DFT results

trigonal CGeSi in #156 (-3% uniaxial deformation along [0001], cell otherwise fixed) was studied in PBEsol, where its lowest ω_opt(Γ) (< 0 if imaginary) equals 73.36 cm^-1.

Within PBEsol, Hf2ZrTaSi2 in Fmm2 is found to have a lowest ω_opt(Γ) (< 0 if imaginary) of 108.6 cm^-1, a λep of 0.257 and an electron mean free path (EMFP) at 300 K of 8.078 nm.

trigonal Hf3SSe3Te2 in #156 was studied in rVV10, where its lowest ω_opt(Γ) (< 0 if imaginary) equals 16.79 cm^-1.

monoclinic GeSi in #12 (pressure: 2 GPa) was studied in PBEsol, where its lowest ω_opt(Γ) (< 0 if imaginary) equals 69.70 cm^-1.

Within PBEsol, tetragonal BaCa4Te5 in #139 (at the lattice parameters of Ca4PbTe5) is found to have a lowest ω_opt(Γ) (< 0 if imaginary) of 29.66 cm^-1.

Within HISS, trigonal FeV2 in #164 (pressure: 5 GPa) is found to have a lowest ω_opt(Γ) (< 0 if imaginary) of 279.5 cm^-1.

orthorhombic GeO4Sr3 in #38 was studied in SevenNet-0 (machine-learned potential), where its lowest ω_opt(Γ) (< 0 if imaginary) equals -314.1 cm^-1.

Within r2SCAN, tetragonal Al3N2P in #119 (at the lattice parameters of Ga3N2P) is found to have a lowest ω_opt(Γ) (< 0 if imaginary) of 191.1 cm^-1.